DFT results

When MoSn3S8 (R-3m) is calculated with GGA-PBE (remark: not the ground state), the lowest optical phonon frequency at Γ (imaginary shown as negative) is -44.13 1/cm.